Simulation summary

K₂NaAl₃Sn₁₅ [P1, triclinic] by r2SCAN+rVV10 => V/N 32.1 Å^3/atom